Calculated properties

Task: estimate the PBEsol result for a neutral Cs vacancy in Cs3PS3 [No. 160] (28-atom cell, chemical potentials of the pure elements) (remark: doubtful: the cell isn't fully relaxed).
Answer: formation energy 2.38 eV

Task: estimate the TM result for the Mn-Ir-Pt-Sn compound Mn4Ir3PtSn4 [No. 215] (remark: not the ground state).
Answer: heat of formation -0.13 eV per atom